{"compound": "monoclinic ZnGaInO₄", "space_group": "P2/m, no. 10", "system": "W-on-Ga substitution, Ga and Zn ordered in rows, charge +1, spin 1, about Cs symmetry", "method": "DD-PBE0 on HSE06 geometries", "integrated spin density summed over all Ga sites [electrons]": 0.03, "integrated spin density summed over all In sites [electrons]": 0.02, "integrated spin density summed over all O sites [electrons]": 0.46, "integrated spin density summed over all W sites [electrons]": 1.48, "integrated spin density summed over all Zn sites [electrons]": 0.02}
{"compound": "wurtzite GaN", "space_group": "P63mc", "system": "In on Ga's site next to Mn on Ga's site, charge +1, spin 3/2, about C1 symmetry", "method": "r²SCAN on HSE06 geometries", "integrated spin density summed over all Ga sites [electrons]": 0.11, "integrated spin density summed over all In sites [electrons]": 0.01, "integrated spin density summed over all Mn sites [electrons]": 2.89, "integrated spin density summed over all N sites [electrons]": -0.01}
{"compound": "β-Ga2O3", "space_group": "C2/m", "system": "Li on Ga's site next to N on O's site, charge 0, spin 1/2, on the O site with 3 Ga at a mean 1.91 Å and the Ga site with 6 O at a mean 2.00 Å, about C1 symmetry", "method": "HSE06", "integrated spin density summed over all Ga sites [electrons]": 0.00, "integrated spin density summed over all Li sites [electrons]": 0.00, "integrated spin density summed over all N sites [electrons]": 0.72, "integrated spin density summed over all O sites [electrons]": 0.28}
{"compound": "GaP", "system": "Te-on-P substitution next to an O-on-P substitution, charge +1, spin 1/2, about C1 symmetry", "method": "r²SCAN on HSE06 geometries", "remark": "this charge is never the stable one", "integrated spin density summed over all Ga sites [electrons]": 0.59, "integrated spin density summed over all O sites [electrons]": 0.10, "integrated spin density summed over all P sites [electrons]": 0.30, "integrated spin density summed over all Te sites [electrons]": 0.01}
{"compound": "MgO", "space_group": "Fm-3m", "system": "Ga on Mg's site next to Ti on Mg's site, charge -1, spin 1, about C2v symmetry", "method": "HSE06", "integrated spin density summed over all Ga sites [electrons]": -0.01, "integrated spin density summed over all Mg sites [electrons]": 0.08, "integrated spin density summed over all O sites [electrons]": 0.24, "integrated spin density summed over all Ti sites [electrons]": 1.69}